First-principles data

When the reaction O-Zr(C5H5)(NMe2)2* + O3 → O-Zr(C5H5)(NMe2)(NMeCH2-OOOH)* (oxidant's insertion; following O-H* + ZrCp(NMe2)3 → O-Zr(C5H5)(NMe2)2* + HNMe2; the grafted Zr is bonded to one O of the surface) on α-cristobalite SiO2(101) with 4.9 single silanols per nm² (1.63 nm² cell) is calculated with r2SCAN+rVV10, the R(C-O) in the transition-state geometry, new bond is 3.39 angstrom, the R(H-O) in the transition-state geometry, new bond is 1.37 angstrom, the TS bond length of the C–H bond that is cleaved is 1.22 angstrom and the lower bound on ν_imag at the transition state is 300 cm⁻¹.